aqueous cleavage of the Sn-O bond of Sn(CH3)(OH)2-OSn(OH)2CH3 (a cluster model of a tin-oxo resist) by HF2⁻ with NH4⁺, 3 further explicit waters, etchant at 1 mol/L, its parts already together, a path on which the metal first binds the new group by r2SCAN-D4/SMD//B3LYP-D4 (remark: this method missed its lab check; includes the metal's uptake of water; the metal may hold too few waters; forms with a further bridge, which can be much lower, were left out) -> third-intermediate free energy relative to infinitely separated reactants (non-water ligand added to the metal, bond still intact, T = 25 °C) -85.0 kJ mol⁻¹, free energy of the Sn–O bond-breaking transition state TS4 relative to the isolated reactants at 25 °C -49.5 kJ mol⁻¹, relative Gibbs energy of the post-reaction complex (25 °C, separated reactants as zero) -64.4 kJ mol⁻¹
H3PO4 etching of the B–N bond of B(NH2)2–NHB(NH2)2 in water, a cluster representation of boron nitride, 3 further explicit waters, etchant at 1 mol/L, associative path by LC-ωPBE-D3(BJ)/SMD//B3LYP-D4 (remark: this method missed its lab check) -> free energy of adduct intermediate IM3 with respect to the isolated reactants at 25 °C -44.7 kJ mol⁻¹, free energy of the B–N bond-breaking transition state TS4 relative to the isolated reactants at 25 °C -6.0 kJ mol⁻¹, relative Gibbs energy of the post-reaction complex (25 °C, separated reactants as zero) -106.8 kJ mol⁻¹
Si–O bond-breaking reaction with two HF in aqueous etching of SiO2, modeled by the Si(OH)F2-OSi(OH)3 cluster, 3 further explicit waters, etchant at 1 mol/L, its parts already together, associative path by ωB97M-V/C-PCM//B3LYP-D4 (remark: this method missed its lab check) -> free energy of adduct intermediate IM3 with respect to the isolated reactants at 25 °C 6.6 kJ mol⁻¹, G(INT4, adduct) − G(separated reactants) at 25 °C -8.7 kJ mol⁻¹, G_rel of the 5th TS (Si-O bond scission, T = 25 °C, referenced to separated reactants) 11.3 kJ mol⁻¹, relative Gibbs energy of the post-reaction complex (25 °C, separated reactants as zero) 6.4 kJ mol⁻¹
the aqueous cleavage of the Si-N bond of Si(NHSiH3)(NH2)2-NHSiH3 (a cluster model of silicon nitride) by H3PO4 with H3O⁺, 3 further explicit waters, etchant at 1 mol/L, its parts already together, associative path by r2SCAN-D4/SMD//B3LYP-D4 (remark: this method missed its lab check) -> free energy of adduct intermediate IM3 with respect to the isolated reactants at 25 °C -60.3 kJ mol⁻¹, free energy of the Si–N bond-breaking transition state TS4 relative to the isolated reactants at 25 °C -41.8 kJ mol⁻¹, relative Gibbs energy of the post-reaction complex (25 °C, separated reactants as zero) -119.0 kJ mol⁻¹
wet-etch scission of the Si-N bond in the silicon oxynitride cluster Si(OSiH3)2(NH2)-NHSiH3 by HF plus HCl, 3 further explicit waters, etchant at 1 mol/L, its parts already together, associative path by ωB97M-V/SMD//B3LYP-D4 (remark: this method missed its lab check) -> free energy of adduct intermediate IM3 with respect to the isolated reactants at 25 °C -80.3 kJ mol⁻¹, free energy of the Si–N bond-breaking transition state TS4 relative to the isolated reactants at 25 °C -46.6 kJ mol⁻¹, relative Gibbs energy of the post-reaction complex (25 °C, separated reactants as zero) -107.3 kJ mol⁻¹